{"formula": "erbium gold antimonide Er5Au2Sb", "sg": "I4/mcm, no. 140", "xc": "r2SCAN", "C11 [GPa]": 107, "C12 [GPa]": 57.9, "C13 [GPa]": 59.7, "C33 [GPa]": 97.6, "C44 [GPa]": 45.5, "C66 [GPa]": 19.9}
{"formula": "Rb3IO5", "sg": "Cmcm, no. 63", "xc": "r2SCAN", "remark": "elastically unstable", "C11 [GPa]": 68.3, "C12 [GPa]": 15.2, "C13 [GPa]": 26.8, "C22 [GPa]": 37.2, "C23 [GPa]": 25.8, "C33 [GPa]": 67.4}